Relaxed structures from a DFT study of these cases:
- an O vacancy with added 2 H near the interface of amorphous Al2O3 on SnO(001)
- an O vacancy near the interface of amorphous Al2O3 on SnO(001)

They can include metastable forms and reference structures, such as a clean host or a free molecule. Learned potentials proposed many of the starting structures, and made any amorphous part.

A periodic cell (Al50H2O122Sn48), relaxed in HSE06+D3(BJ):
222
Lattice="10.7281 0 0 0 10.7281 0 0 0 28.4067" pbc="T T T"
Sn 7.092 1.917 1.713
Sn 1.748 2.035 1.746
Sn 4.516 4.619 1.704
Sn 9.921 4.697 1.685
Sn 7.135 7.326 1.692
Sn 9.694 10.083 1.706
Sn 1.804 7.462 1.861
Sn 4.293 9.992 1.886
O 8.539 3.31 2.749
O 0.306 0.739 2.838
O 8.578 5.994 2.843
O 3.207 6.051 2.815
O 5.694 8.6 2.842
O 5.657 0.554 2.892
O 5.852 3.235 2.926
O 3.177 3.36 2.937
O 5.893 5.92 2.868
O 0.545 6.119 2.898
O 8.389 8.68 2.903
O 0.335 8.796 2.865
O 8.332 0.646 2.989
O 2.971 0.682 2.988
O 0.482 3.422 2.966
O 3.014 8.706 3.159
Sn 9.772 2.033 4.015
Sn 7.227 4.613 3.976
Sn 1.844 4.714 4.041
Sn 9.797 7.376 4.009
Sn 7.046 9.983 4.045
Sn 4.436 1.984 4.07
Sn 4.496 7.272 4.061
Sn 1.608 10.116 4.1
Sn 7.137 1.867 6.514
Sn 1.769 1.962 6.521
Sn 4.523 4.601 6.518
Sn 9.896 4.598 6.507
Sn 7.149 7.247 6.509
Sn 1.787 7.327 6.525
Sn 4.378 9.956 6.521
Sn 9.738 9.957 6.524
O 5.725 0.528 7.642
O 0.368 0.605 7.596
O 8.549 3.209 7.608
O 3.186 5.978 7.63
O 5.735 8.579 7.589
O 8.408 0.528 7.732
O 3.044 0.618 7.692
O 5.862 3.217 7.667
O 0.492 3.292 7.71
O 3.177 3.294 7.662
O 5.876 5.903 7.695
O 8.55 5.891 7.651
O 0.508 5.979 7.664
O 8.424 8.567 7.702
O 0.366 8.656 7.657
O 3.054 8.664 7.745
Sn 4.457 1.908 8.789
Sn 9.818 1.901 8.79
Sn 1.848 4.634 8.798
Sn 7.216 4.552 8.776
Sn 4.478 7.273 8.804
Sn 9.83 7.264 8.797
Sn 7.057 9.909 8.808
Sn 1.697 9.998 8.798
Sn 7.177 1.756 11.222
Sn 4.576 4.565 11.175
Sn 1.784 1.813 11.261
Sn 9.915 4.465 11.259
Sn 1.883 7.25 11.282
Sn 7.129 7.153 11.338
Sn 9.715 9.913 11.288
Sn 4.375 9.92 11.375
H 5.919 3.179 11.53
O 0.317 0.542 12.312
O 8.666 5.863 12.327
O 8.46 3.144 12.43
O 3.41 3.19 12.405
O 0.594 5.878 12.391
O 3.249 5.913 12.364
O 0.346 8.559 12.385
O 8.396 0.409 12.534
O 2.976 0.497 12.48
O 5.71 0.613 12.485
O 0.557 3.187 12.462
O 5.96 5.68 12.504
O 5.741 8.543 12.466
O 8.414 8.465 12.594
O 3.05 8.566 12.612
Sn 9.887 7.16 13.357
Sn 1.982 4.492 13.503
Sn 9.822 1.84 13.605
Sn 1.662 9.942 13.639
H 5.926 3.118 13.724
Sn 4.456 7.186 13.679
Sn 7.053 9.886 13.658
Sn 4.386 1.805 13.79
Sn 7.294 4.522 13.78
O 10.501 4.567 15.64
Al 10.412 6.528 15.881
O 1.519 6.27 16.064
O 3.09 8.808 16.412
Al 1.377 4.548 16.545
O 0.109 8.211 16.657
O 8.962 6.069 16.926
O 2.59 3.478 17.005
Al 1.882 7.733 16.951
Al 9.552 4.398 17.119
O 8.892 0.056 17.308
O 0.56 1.623 17.317
O 8.65 2.986 17.594
Al 9.876 9.302 17.638
Al 3.871 9.794 17.577
O 5.831 4.048 17.668
Al 2.186 2.009 17.803
O 3.387 0.708 17.885
Al 9.7 1.528 17.891
O 8.317 8.551 17.963
O 5.659 9.416 17.969
O 0.302 4.723 18.068
Al 7.341 10.225 18.183
Al 6.975 2.989 18.385
Al 8.37 6.862 18.382
O 4.378 6.701 18.484
O 1.735 7.122 18.647
O 6.717 1.245 18.699
O 6.766 6.646 18.903
Al 5.745 5.155 19.012
Al 5.545 7.914 18.966
O 3.06 9.329 19.094
O 10.711 9.442 19.206
Al 0.506 5.938 19.372
O 9.59 1.242 19.608
O 9.466 6.208 19.588
O 2.214 1.961 19.665
Al 3.242 6.182 19.688
Al 3.02 0.292 19.806
O 7.081 4.093 19.807
Al 1.588 8.593 19.923
O 7.681 10.127 19.965
O 1.9 5.037 20.19
O 4.568 5.159 20.416
Al 9.541 10.094 20.446
Al 6.426 0.788 20.463
O 4.564 0.604 20.639
O 5.687 8.407 20.691
Al 2.1 3.325 20.792
O 0.551 7.298 20.771
O 2.999 7.375 21.024
Al 9.988 2.031 21.077
O 1.897 10.013 21.072
O 8.938 8.484 21.301
O 6.249 2.303 21.418
Al 9.415 6.7 21.358
Al 7.228 9.019 21.52
O 0.572 3.078 21.569
Al 7.247 3.894 21.57
O 10.068 0.41 21.828
O 3.563 3.182 21.786
O 8.85 3.162 21.81
O 7.871 5.818 21.892
Al 4.464 7.935 21.898
Al 4.624 1.81 21.952
Al 1.49 6.442 22.062
O 6.848 10.689 22.092
Al 4.341 4.855 22.205
O 10.583 5.603 22.33
O 4.989 6.501 22.709
Al 2.098 9.489 22.725
Al 10.11 3.922 22.897
O 2.633 5.302 22.884
O 3.857 9.226 22.947
O 6.009 4.332 22.991
Al 6.726 6.359 23.122
O 6.896 8.248 23.077
O 1.497 7.857 23.214
Al 10.499 0.581 23.545
O 4.388 1.089 23.536
Al 7.372 0.621 23.599
O 1.363 10.619 23.82
O 10.497 2.309 23.891
O 7.286 2.278 24.107
O 8.932 10.691 24.096
O 9.119 4.408 24.314
Al 4.664 9.987 24.336
O 3.993 3.677 24.627
Al 2.658 4.833 24.61
Al 5.857 3.357 24.655
O 7.138 6.638 24.823
O 6.407 10.404 24.805
Al 1.454 7.45 24.918
Al 6.925 8.446 24.878
Al 3.73 1.835 25.071
O 1.074 4.307 25.171
O 5.132 8.416 25.239
Al 8.385 3 25.392
O 2.893 6.441 25.394
O 10.676 6.724 25.433
Al 0.488 2.556 25.53
O 3.597 10.623 25.607
O 2.087 1.838 25.668
Al 10.088 5.033 25.669
Al 1.679 0.004 25.778
O 1.435 8.915 25.79
O 10.679 0.583 25.911
O 5.289 2.044 25.865
O 6.979 4.034 25.871
Al 9.076 10.601 25.877
O 8.469 8.861 25.994
Al 7.063 5.717 26.32
Al 4.32 7.216 26.282
Al 6.307 0.747 26.406
O 8.012 1.179 26.405
O 9.853 3.324 26.413
Al 9.598 7.554 26.636
O 8.773 5.98 26.823
O 5.548 6.232 26.967
O 3.42 8.246 27.417
Al 3.872 10.001 27.364
Al 1.597 8.695 27.58
O 5.505 10.521 27.569
O 2.124 10.414 27.66
O 10.68 8.149 27.851

A periodic cell (Al50H2O122Sn48), relaxed in HSE06+D3(BJ):
222
Lattice="10.7281 0 0 0 10.7281 0 0 0 28.4067" pbc="T T T"
Sn 1.771 2.049 1.725
Sn 7.109 2.038 1.683
Sn 4.541 4.685 1.679
Sn 9.954 4.762 1.657
Sn 7.135 7.449 1.661
Sn 9.704 10.141 1.678
Sn 1.808 7.476 1.853
Sn 4.293 10.054 1.872
O 8.572 3.425 2.749
O 5.664 0.669 2.822
O 0.318 0.754 2.827
O 5.905 6.036 2.824
O 3.219 6.071 2.807
O 8.591 6.111 2.756
O 0.33 8.813 2.836
O 8.343 0.759 2.932
O 0.517 3.436 2.931
O 3.209 3.378 2.891
O 5.89 3.35 2.933
O 0.559 6.133 2.908
O 5.693 8.713 2.864
O 8.383 8.793 2.902
O 2.979 0.702 2.997
O 3.009 8.725 3.135
Sn 7.255 4.739 3.943
Sn 4.464 2.048 4.044
Sn 9.793 2.095 3.988
Sn 1.871 4.726 4.02
Sn 4.503 7.334 4.045
Sn 9.791 7.439 3.982
Sn 7.052 10.109 4.017
Sn 1.608 10.137 4.085
Sn 1.804 1.957 6.509
Sn 7.169 2.038 6.484
Sn 4.559 4.661 6.486
Sn 9.921 4.664 6.487
Sn 1.772 7.318 6.486
Sn 7.144 7.414 6.495
Sn 4.389 10.034 6.498
Sn 9.739 10.031 6.5
O 5.753 0.682 7.538
O 8.557 6.052 7.533
O 0.382 0.607 7.606
O 3.227 3.29 7.609
O 8.6 3.364 7.649
O 3.192 5.971 7.588
O 5.871 6.06 7.641
O 0.349 8.651 7.596
O 3.065 0.603 7.699
O 8.427 0.694 7.658
O 0.538 3.28 7.697
O 5.917 3.371 7.701
O 0.526 5.96 7.68
O 3.044 8.643 7.677
O 5.716 8.742 7.67
O 8.393 8.741 7.731
Sn 4.502 1.973 8.778
Sn 9.85 1.968 8.777
Sn 1.881 4.631 8.765
Sn 7.247 4.728 8.76
Sn 4.45 7.34 8.76
Sn 9.822 7.333 8.773
Sn 1.702 9.982 8.773
Sn 7.063 10.096 8.786
Sn 4.539 4.752 11.176
Sn 1.761 7.215 11.228
Sn 1.895 1.77 11.257
Sn 9.877 4.541 11.29
Sn 7.128 7.333 11.288
Sn 9.725 9.887 11.278
Sn 7.267 1.965 11.43
Sn 4.434 10 11.364
O 8.621 6.049 12.123
O 0.446 0.399 12.257
O 3.097 5.862 12.262
O 5.709 6.139 12.258
O 8.469 0.536 12.448
O 5.776 0.773 12.439
O 3.525 3.219 12.354
O 0.314 8.447 12.379
O 3.019 8.563 12.416
O 0.749 3.061 12.451
O 0.494 5.77 12.458
O 3.095 0.534 12.637
O 8.775 3.243 12.622
O 5.728 8.821 12.559
O 8.409 8.607 12.672
H 6.168 3.38 12.781
Sn 9.778 7.14 13.368
Sn 1.988 4.465 13.487
Sn 10.05 1.796 13.64
Sn 4.474 7.26 13.576
Sn 1.685 9.837 13.601
Sn 4.439 1.869 13.719
Sn 7.109 10.056 13.7
Sn 7.353 3.986 14.16
H 7.374 2.221 14.653
O 10.478 4.516 15.649
Al 10.386 6.495 15.876
O 1.491 6.239 16.051
O 3.075 8.786 16.43
Al 1.375 4.513 16.526
O 0.093 8.179 16.653
O 8.959 6.03 16.943
Al 1.866 7.701 16.939
O 2.585 3.44 16.99
Al 9.564 4.369 17.155
O 8.891 0.027 17.319
O 0.56 1.591 17.329
O 8.659 2.96 17.623
Al 9.872 9.272 17.641
Al 3.867 9.761 17.591
O 5.844 4.027 17.665
Al 2.185 1.982 17.809
O 3.385 0.679 17.89
Al 9.7 1.496 17.902
O 8.315 8.521 17.969
O 5.659 9.389 17.974
O 0.322 4.696 18.073
Al 7.34 10.2 18.187
Al 6.977 2.96 18.392
Al 8.371 6.834 18.394
O 4.385 6.671 18.49
O 1.738 7.098 18.644
O 6.716 1.219 18.708
O 6.771 6.62 18.92
Al 5.748 5.13 19.015
Al 5.549 7.888 18.973
O 3.073 9.303 19.114
O 10.714 9.413 19.206
Al 0.515 5.914 19.374
O 9.593 1.208 19.619
O 9.473 6.175 19.593
O 2.22 1.939 19.67
Al 3.247 6.157 19.692
Al 3.023 0.267 19.815
O 7.077 4.064 19.813
Al 1.59 8.569 19.924
O 7.683 10.099 19.97
O 1.905 5.014 20.198
O 4.57 5.13 20.42
Al 9.546 10.069 20.449
Al 6.429 0.762 20.47
O 4.566 0.581 20.647
O 5.689 8.384 20.697
Al 2.103 3.301 20.799
O 0.556 7.272 20.773
O 3.003 7.348 21.03
Al 9.991 2.003 21.086
O 1.893 9.989 21.077
O 8.943 8.456 21.303
O 6.253 2.276 21.428
Al 9.421 6.673 21.362
Al 7.232 8.993 21.523
O 0.574 3.053 21.573
Al 7.249 3.868 21.576
O 10.071 0.382 21.837
O 8.852 3.135 21.817
O 3.565 3.158 21.794
O 7.875 5.791 21.897
Al 4.466 7.911 21.903
Al 4.627 1.787 21.958
Al 1.495 6.417 22.064
O 6.852 10.662 22.097
Al 4.344 4.831 22.209
O 10.588 5.579 22.336
O 4.993 6.477 22.712
Al 2.099 9.464 22.729
Al 10.112 3.898 22.902
O 2.637 5.278 22.891
O 6.012 4.307 22.997
O 3.858 9.202 22.951
Al 6.73 6.335 23.125
O 6.902 8.223 23.08
O 1.499 7.832 23.218
O 4.391 1.065 23.543
Al 7.375 0.599 23.602
Al 10.503 0.557 23.553
O 1.368 10.595 23.826
O 10.502 2.286 23.896
O 7.289 2.254 24.114
O 8.934 10.669 24.102
O 9.123 4.384 24.321
Al 4.666 9.965 24.339
O 3.997 3.654 24.635
Al 2.663 4.811 24.617
Al 5.861 3.334 24.66
O 7.141 6.614 24.827
O 6.41 10.382 24.809
Al 1.458 7.426 24.922
Al 6.929 8.422 24.881
Al 3.733 1.812 25.076
O 1.078 4.285 25.18
O 5.135 8.394 25.241
Al 8.388 2.977 25.4
O 2.897 6.418 25.401
O 10.679 6.701 25.44
Al 0.491 2.534 25.535
O 3.602 10.601 25.612
O 2.091 1.815 25.673
Al 10.092 5.01 25.675
O 1.441 8.891 25.794
Al 1.683 10.709 25.782
O 10.682 0.56 25.914
O 5.292 2.022 25.87
O 6.982 4.012 25.878
Al 9.079 10.577 25.882
O 8.47 8.839 25.997
Al 7.066 5.695 26.324
Al 4.324 7.197 26.288
Al 6.312 0.724 26.406
O 8.016 1.156 26.412
O 9.857 3.3 26.42
Al 9.599 7.534 26.64
O 8.774 5.959 26.831
O 5.554 6.214 26.976
O 3.426 8.228 27.425
Al 3.876 9.984 27.37
Al 1.598 8.675 27.584
O 5.512 10.5 27.573
O 2.124 10.394 27.661
O 10.678 8.136 27.854

A periodic cell (Al50H2O122Sn48, charge +3, net moment 1 μB), relaxed in HSE06+D3(BJ):
222
Lattice="10.7281 0 0 0 10.7281 0 0 0 28.4067" pbc="T T T"
Sn 7.153 2.072 1.625
Sn 4.568 4.701 1.612
Sn 9.99 4.857 1.606
Sn 7.179 7.483 1.603
Sn 9.757 10.233 1.637
Sn 1.812 2.13 1.677
Sn 1.836 7.565 1.828
Sn 4.33 10.069 1.828
O 8.604 3.494 2.67
O 5.936 6.035 2.749
O 3.242 6.125 2.717
O 8.621 6.178 2.74
O 5.712 0.665 2.766
O 0.368 0.866 2.801
O 5.737 8.716 2.816
O 0.377 8.928 2.82
O 8.43 8.859 2.824
O 3.031 0.749 2.924
O 8.394 0.827 2.903
O 5.927 3.346 2.885
O 3.244 3.428 2.88
O 0.553 3.548 2.878
O 0.584 6.246 2.881
O 3.054 8.771 3.123
Sn 9.828 2.191 3.929
Sn 7.286 4.771 3.875
Sn 9.824 7.528 3.934
Sn 4.508 2.066 3.984
Sn 1.912 4.811 3.961
Sn 4.549 7.344 3.976
Sn 7.101 10.146 3.954
Sn 1.658 10.227 4.039
Sn 7.19 2.041 6.439
Sn 1.845 2.058 6.42
Sn 4.612 4.655 6.391
Sn 9.963 4.784 6.393
Sn 1.865 7.448 6.41
Sn 7.231 7.462 6.452
Sn 4.495 10.041 6.473
Sn 9.815 10.151 6.456
O 8.614 3.451 7.54
O 3.269 6.027 7.477
O 5.939 6.031 7.547
O 5.813 0.65 7.574
O 3.13 0.661 7.573
O 0.442 0.769 7.566
O 3.244 3.356 7.593
O 0.56 3.454 7.617
O 0.602 6.131 7.594
O 8.633 6.136 7.552
O 0.459 8.812 7.573
O 8.48 0.77 7.669
O 5.934 3.344 7.69
O 3.162 8.674 7.733
O 5.822 8.7 7.715
O 8.51 8.814 7.703
Sn 1.934 4.753 8.646
Sn 4.522 2.001 8.74
Sn 9.887 2.102 8.682
Sn 7.296 4.748 8.674
Sn 4.534 7.296 8.675
Sn 9.927 7.452 8.695
Sn 1.806 10.104 8.709
Sn 7.162 10.122 8.794
Sn 1.712 2.033 10.989
Sn 10.132 4.884 10.986
Sn 4.693 5.111 11.103
Sn 7.302 7.281 11.228
Sn 10.211 10.146 11.22
Sn 1.925 7.468 11.46
Sn 7.457 1.844 11.562
O 8.686 5.917 12.15
O 1.122 0.439 12.185
Sn 4.624 10.309 12.156
O 0.377 3.316 12.251
O 3.12 5.731 12.266
O 5.706 6.475 12.282
O 9.066 0.751 12.408
O 3.063 2.847 12.427
O 0.578 5.992 12.393
O 0.236 8.627 12.493
O 8.214 8.471 12.722
O 6.359 0.663 12.84
H 3.276 2.103 13.035
H 8.178 4.083 13.038
O 2.944 8.491 13.013
O 8.218 3.12 13.15
Sn 1.915 4.472 13.397
Sn 9.761 7.216 13.351
O 5.557 9.043 13.528
Sn 10.044 2.083 13.739
O 3.595 0.546 13.803
Sn 4.521 7.29 13.943
Sn 7.386 9.922 14.032
Sn 1.734 10.037 13.96
Sn 4.881 1.094 15.313
O 10.403 4.466 15.6
Al 10.332 6.472 15.814
Sn 4.526 4.069 15.946
O 1.443 6.168 16.027
O 3.095 8.646 16.396
Al 1.268 4.451 16.471
O 0.065 8.128 16.639
O 2.668 3.486 16.939
O 8.898 5.992 16.885
Al 1.822 7.636 16.901
O 3.458 0.735 17.018
Al 9.504 4.343 17.115
O 8.909 0.018 17.295
O 0.548 1.782 17.25
Al 3.824 9.774 17.467
O 8.575 2.937 17.57
Al 9.846 9.239 17.61
Al 2.226 1.879 17.655
O 5.667 3.921 17.714
Al 9.699 1.5 17.86
O 8.271 8.503 17.904
O 0.288 4.644 18.016
O 5.591 9.367 17.953
Al 7.319 10.169 18.133
Al 8.369 6.82 18.344
Al 6.965 2.884 18.424
O 4.391 6.593 18.457
O 1.736 7.094 18.613
O 6.641 1.169 18.66
O 6.762 6.573 18.843
Al 5.548 7.853 18.923
O 2.859 9.594 18.936
Al 5.722 5.141 19.095
O 10.672 9.363 19.188
Al 0.512 5.863 19.337
O 2.373 1.807 19.48
O 9.461 6.134 19.531
O 9.584 1.193 19.559
Al 3.23 6.141 19.683
O 7.032 4.046 19.752
Al 1.548 8.529 19.888
O 7.66 10.068 19.915
O 1.933 4.931 20.05
Al 2.924 0.18 20.106
O 4.548 5.117 20.43
Al 9.503 10.009 20.43
Al 6.414 0.684 20.455
O 5.673 8.334 20.646
O 4.545 0.512 20.668
Al 2.129 3.228 20.659
O 0.556 7.191 20.742
O 3.015 7.415 20.916
Al 9.975 1.949 21.051
O 1.85 9.891 21.127
O 8.902 8.384 21.245
O 6.257 2.234 21.338
Al 9.361 6.596 21.315
O 0.608 2.954 21.407
Al 7.204 8.935 21.508
Al 7.234 3.83 21.562
O 3.557 3.095 21.69
O 8.849 3.111 21.749
O 10.044 0.324 21.792
O 7.811 5.734 21.836
Al 4.462 7.873 21.888
Al 4.654 1.768 21.956
Al 1.399 6.357 22.101
O 6.842 10.611 22.062
Al 4.298 4.771 22.218
O 10.527 5.499 22.276
O 4.943 6.422 22.692
O 2.586 5.227 22.826
Al 2.071 9.367 22.791
Al 10.07 3.838 22.899
O 5.979 4.244 22.942
O 3.835 9.153 22.934
O 6.847 8.163 23.044
Al 6.684 6.278 23.105
O 1.457 7.749 23.228
Al 10.476 0.505 23.534
O 4.38 1.029 23.508
Al 7.342 0.546 23.587
O 10.513 2.249 23.795
O 1.343 10.55 23.8
O 7.25 2.213 24.059
O 8.902 10.616 24.056
O 9.064 4.327 24.284
Al 4.64 9.904 24.341
O 3.964 3.616 24.54
Al 5.823 3.284 24.635
Al 2.619 4.765 24.581
O 7.106 6.556 24.795
O 6.377 10.331 24.778
Al 6.894 8.366 24.866
Al 3.697 1.758 25.041
Al 1.415 7.367 24.955
O 1.021 4.248 25.092
O 5.102 8.336 25.211
Al 8.331 2.913 25.395
O 2.862 6.36 25.375
O 10.626 6.651 25.421
Al 0.459 2.497 25.473
O 2.057 1.787 25.629
Al 10.028 4.964 25.648
O 3.568 10.569 25.582
O 10.642 0.535 25.826
O 5.251 1.987 25.834
O 6.937 3.963 25.847
O 1.404 8.856 25.774
Al 9.044 10.528 25.845
Al 1.651 10.676 25.773
O 8.428 8.793 25.96
O 7.981 1.127 26.346
Al 7.021 5.645 26.306
Al 4.286 7.154 26.276
Al 6.274 0.691 26.381
O 9.824 3.246 26.366
Al 9.549 7.487 26.629
O 8.729 5.904 26.801
O 5.514 6.167 26.951
O 3.387 8.199 27.39
Al 3.84 9.952 27.366
O 5.486 10.453 27.531
Al 1.555 8.651 27.586
O 2.084 10.375 27.628
O 10.629 8.111 27.823

A periodic cell (Al50H2O122Sn48, charge -1, net moment 1 μB), relaxed in HSE06+D3(BJ):
222
Lattice="10.7281 0 0 0 10.7281 0 0 0 28.4067" pbc="T T T"
Sn 4.468 4.665 1.742
Sn 9.866 4.73 1.725
Sn 7.094 7.356 1.728
Sn 9.65 10.123 1.741
Sn 7.044 1.959 1.751
Sn 1.696 2.088 1.779
Sn 1.76 7.511 1.888
Sn 4.254 10.043 1.914
O 8.485 3.339 2.781
O 3.159 6.108 2.835
O 5.613 0.596 2.917
O 0.26 0.782 2.859
O 5.846 5.961 2.9
O 8.531 6.023 2.88
O 0.499 6.162 2.903
O 5.651 8.642 2.854
O 8.349 8.711 2.923
O 0.298 8.837 2.889
O 2.929 0.73 2.994
O 8.289 0.673 3.005
O 5.798 3.277 2.951
O 3.122 3.411 2.959
O 0.429 3.464 2.997
O 2.977 8.764 3.159
Sn 7.173 4.651 4.026
Sn 9.754 7.415 4.047
Sn 4.383 2.03 4.108
Sn 9.722 2.068 4.058
Sn 1.79 4.763 4.079
Sn 4.449 7.324 4.094
Sn 7.002 10.02 4.08
Sn 1.567 10.165 4.131
Sn 7.123 1.874 6.522
Sn 1.753 1.982 6.525
Sn 4.51 4.613 6.522
Sn 9.882 4.603 6.516
Sn 7.134 7.249 6.512
Sn 1.772 7.343 6.524
Sn 4.367 9.971 6.522
Sn 9.723 9.969 6.524
O 5.711 0.538 7.647
O 0.352 0.623 7.589
O 8.533 3.21 7.606
O 3.171 5.996 7.626
O 5.72 8.588 7.589
O 8.395 0.529 7.733
O 3.027 0.636 7.688
O 5.846 3.227 7.669
O 0.476 3.307 7.722
O 3.16 3.312 7.656
O 5.86 5.912 7.698
O 8.533 5.893 7.654
O 0.492 5.994 7.658
O 8.41 8.57 7.686
O 0.351 8.673 7.657
O 3.039 8.681 7.736
Sn 4.436 1.922 8.804
Sn 9.801 1.908 8.807
Sn 7.199 4.559 8.791
Sn 1.832 4.653 8.812
Sn 4.46 7.287 8.809
Sn 9.813 7.277 8.804
Sn 7.043 9.916 8.819
Sn 1.679 10.015 8.803
Sn 4.601 4.526 11.119
Sn 7.205 1.733 11.163
Sn 1.815 1.785 11.206
Sn 9.947 4.434 11.216
Sn 1.908 7.207 11.219
Sn 9.76 9.883 11.225
Sn 7.167 7.119 11.275
Sn 4.417 9.891 11.299
H 5.95 3.156 11.509
O 0.356 0.509 12.283
O 8.694 5.831 12.294
O 3.27 5.87 12.317
O 0.38 8.529 12.344
O 3.016 0.464 12.419
O 8.488 3.117 12.406
O 0.589 3.157 12.431
O 3.442 3.161 12.391
O 0.622 5.849 12.377
O 5.78 8.519 12.409
O 8.432 0.382 12.47
O 5.747 0.587 12.452
O 5.982 5.659 12.476
O 8.45 8.436 12.549
O 3.087 8.528 12.537
Sn 9.916 7.135 13.313
Sn 2.015 4.459 13.465
Sn 9.848 1.803 13.557
Sn 4.498 7.149 13.605
Sn 1.707 9.904 13.571
Sn 7.087 9.859 13.597
Sn 4.417 1.758 13.743
H 5.953 3.087 13.704
Sn 7.322 4.494 13.738
O 10.509 4.554 15.634
Al 10.416 6.519 15.847
O 1.521 6.263 16.059
O 3.097 8.799 16.435
Al 1.389 4.538 16.518
O 0.112 8.203 16.656
O 8.973 6.063 16.921
Al 1.88 7.725 16.94
O 2.597 3.478 17.025
Al 9.564 4.393 17.11
O 8.9 0.053 17.32
O 0.572 1.608 17.335
O 8.662 2.985 17.606
Al 9.886 9.297 17.634
Al 3.879 9.788 17.586
O 5.835 4.042 17.68
Al 2.195 2.006 17.811
O 3.394 0.702 17.904
Al 9.709 1.525 17.898
O 8.327 8.548 17.968
O 5.67 9.414 17.979
O 0.313 4.714 18.063
Al 7.352 10.22 18.186
Al 6.986 2.988 18.39
Al 8.383 6.855 18.374
O 4.396 6.689 18.496
O 1.749 7.116 18.648
O 6.728 1.244 18.709
O 6.782 6.642 18.91
Al 5.752 5.155 19.017
Al 5.559 7.91 18.971
O 3.083 9.322 19.113
O 10.722 9.437 19.206
Al 0.516 5.929 19.361
O 9.6 1.235 19.617
O 9.477 6.204 19.586
O 2.223 1.956 19.677
Al 3.248 6.176 19.69
Al 3.031 0.287 19.812
O 7.088 4.09 19.815
Al 1.598 8.587 19.922
O 7.691 10.122 19.97
O 1.907 5.033 20.194
O 4.574 5.151 20.423
Al 9.554 10.091 20.447
Al 6.435 0.785 20.468
O 4.573 0.6 20.648
O 5.697 8.402 20.697
Al 2.108 3.321 20.797
O 0.561 7.292 20.772
O 3.008 7.367 21.031
Al 9.998 2.024 21.087
O 1.901 10.006 21.077
O 8.95 8.479 21.304
O 6.256 2.298 21.426
Al 9.427 6.695 21.355
Al 7.239 9.015 21.522
O 0.58 3.075 21.575
Al 7.255 3.889 21.576
O 10.078 0.402 21.837
O 3.57 3.178 21.794
O 8.858 3.155 21.815
O 7.881 5.813 21.895
Al 4.472 7.932 21.902
Al 4.631 1.806 21.96
Al 1.498 6.437 22.063
O 6.857 10.684 22.095
Al 4.348 4.851 22.209
O 10.591 5.598 22.333
O 4.998 6.498 22.712
Al 2.104 9.482 22.729
Al 10.118 3.917 22.901
O 2.641 5.298 22.889
O 6.016 4.328 22.996
O 3.864 9.222 22.952
Al 6.735 6.355 23.124
O 6.907 8.243 23.079
O 1.504 7.85 23.219
O 4.392 1.084 23.544
Al 7.376 0.614 23.605
Al 10.508 0.572 23.559
O 1.374 10.611 23.825
O 10.505 2.303 23.892
O 7.29 2.272 24.108
O 8.936 10.684 24.099
O 9.123 4.401 24.315
Al 4.664 9.979 24.351
O 3.999 3.671 24.635
Al 2.665 4.83 24.616
Al 5.861 3.351 24.66
O 7.144 6.632 24.824
O 6.41 10.398 24.808
Al 1.458 7.447 24.926
Al 6.927 8.439 24.881
Al 3.736 1.824 25.083
O 1.078 4.303 25.171
O 5.134 8.406 25.237
Al 8.39 2.991 25.396
O 2.896 6.436 25.4
O 10.677 6.719 25.429
Al 0.494 2.552 25.532
O 3.606 10.623 25.623
O 2.091 1.834 25.674
Al 10.089 5.028 25.672
O 1.449 8.907 25.8
Al 1.689 10.723 25.795
O 10.684 0.574 25.902
O 5.297 2.039 25.871
O 6.985 4.028 25.872
Al 9.081 10.591 25.882
O 8.467 8.854 25.99
Al 7.065 5.711 26.323
Al 4.32 7.218 26.292
Al 6.314 0.74 26.414
O 8.018 1.175 26.401
O 9.858 3.317 26.412
Al 9.595 7.548 26.634
O 8.776 5.971 26.817
O 5.548 6.223 26.96
O 3.426 8.246 27.43
Al 3.875 10.004 27.408
Al 1.596 8.691 27.604
O 5.52 10.504 27.567
O 2.119 10.415 27.662
O 10.67 8.157 27.838
